Q: What does r2SCAN give for Hf3Pt12Au (P4/mmm)?
A: The Hf-5d N(EF) per eV per Hf atom is 0.15, the Pt-5d N(EF) per eV per Pt atom is 0.56 and the Au-5d N(EF) per eV per Au atom is 0.26.

Task: estimate the r2SCAN result for Sc₂Mg₃Cu₄ (P3̄m1).
Answer: G 35.8 GPa, modulus of elasticity 93.1 GPa, Poisson's ratio ν 0.30, ρ 4.62 g/cm3, bulk modulus of elasticity 77.1 GPa and universal elastic anisotropy (AU) 1.5

Task: estimate the r2SCAN+U result for CsK₂TiF₆ (P2₁/c).
Answer: magnitude of the K quadrupole coupling constant 2.52 MHz, highest-frequency K NQR line 1.45 MHz, electric field gradient Vzz at Ti 8.29 ×10²¹ V/m², Ti-site field-gradient asymmetry parameter 0.24, magnitude of the Ti quadrupole coupling constant 49.5 MHz and highest-frequency Ti NQR line 10.6 MHz

Task: estimate the r2SCAN result for Sc₅Al₃C₄ (P4/mbm).
Answer: plasma frequency ωp 2.21 eV, rms electron group velocity at EF 3.16 ×10⁵ m/s, resistivity–mean free path product (ρλ) 36.0 ×10⁻¹⁶ Ω m², lowest plasma frequency ωp 1.92 eV, largest principal value of ωp 2.70 eV and figure of merit ρλ along the optimal transport axis 28.5 ×10⁻¹⁶ Ω m²

Q: What does r2SCAN+rVV10 give for selenium dioxide (SeO₂) (P2₁2₁2₁)?
A: The E_f is -0.73 eV/atom.
When SeO2 (P42/mbc) is measured, the formation enthalpy is -225.35 kJ/mol (298 K).

Q: What does r2SCAN give for MgZn₂Sb₂ (P3̄m1)?
A: The volume-normalized absorption cross section of a small nanosphere in water (400–700 nm) is 5.3 μm²/μm³ and the volume-normalized absorption cross section of a small nanosphere in water (700–1350 nm) is 1.1 μm²/μm³.

Q: What does r2SCAN give for Sc₄Ag₃Ga (P4/mmm)?
A: The Sc–Ga nearest-neighbor distance is 2.91 angstrom and the Sc–Ag nearest-neighbor distance is 2.94 angstrom.

Q: What does r2SCAN give for PaTcPO (P4/nmm)?
A: The electron occupation of the 3p subshell per phosphorus atom is 3.4, the occupied P 3p band centre relative to EF is -4.52 eV, the electron occupation of the 2p subshell per oxygen atom is 4.6 and the occupied O 2p band centre relative to EF is -5.98 eV.